DFT-r2SCAN run on Ag at the Σ3 (112)[1-10] twin (coherent, symmetric tilt) in bcc W, replacing W, 2.71 solute atoms per nm² finished: d_min(Ag-W) = 2.72 angstrom, Bader charge of the Ag solute = -0.53 e, expansion normal to the boundary relative to the clean boundary = 0.01 angstrom